Computed values

We ran LMBJ on Ba2PdSe (space group R-3m) and found that its electron effective mass m* is 0.37 mₑ.
We ran OFR2 on Lu₅YO₉ (space group P31m, #157) and found that its electron effective mass m* is 0.42 mₑ.
We ran AK13 on RbK2TlI4 (space group P2/m) (remark: doubtful) and found that its electron effective mass m* is 1.40 mₑ.
We ran LAK on RbTlPb₂Cl₆ (space group R3, #146) and found that its electron effective mass m* is 1.09 mₑ.
We ran PBEsol on Rb₂AuCl (space group R3m, #160) and found that its electron effective mass m* is 0.42 mₑ.
When KZrF5 (space group Immm) is calculated with PBEsol (remark: doubtful), the electron effective mass m* is 2.70 mₑ.
We ran PBEsol on MgCdZn2O4 (space group P3m1) and found that its electron effective mass m* is 0.15 mₑ.
We ran WC on Ca₂ThTe₂S₂ (space group Cmmm, #65) and found that its electron effective mass m* is 0.33 mₑ.